formula, theory, net adsorbate charge (Bader partitioning of the electron density) [e], work function change upon adsorption at one adsorbate per 1.12 nm² [eV], highest-frequency harmonic mode of the adsorbate [1/cm]
CHCHCH_ads on molybdenum (110), rev-vdW-DF2, -1.57, -0.38, 2957